Within GGA-PBEsol, a barium dopant on a strontium site (next to 4 Sn and 12 Zn) in Sr2Zn5Sn3 (space group Cmm2, no. 35) (site fraction 1/6) is found to have an electronic density of states near the Fermi level (within about 0.4 eV) of 0.286 states/eV per atom.
A hafnium dopant on a cobalt site in CoSn2 (space group I4/mcm, no. 140) (site fraction 1/8) was studied in GGA-PBEsol, where its electronic density of states near the Fermi level (within about 0.4 eV) equals 0.598 states/eV per atom.